Computed values

rev-vdW-DF2 predicts that an ultrathin sheet of BN (Fmm2) (1 ML) has an ionization potential of 5.97 eV. rVV10 predicts that an ultrathin sheet of Hg₂GeO₄ (Fddd) (N = 2 layers) has an ionization potential of 6.87 eV. RPBE+D3 gives the (11-20) facet of wurtzite GaP (thickness t = 5.7 Å) an ionization potential of 5.53 eV. Measurements on GaP (F-43m) find an ionisation energy of 5.86 eV. DFT (PBEsol) predicts that the (010) surface of Li2AgCl3 (Immm) (10.5 Å film) has an ionization potential of 5.82 eV.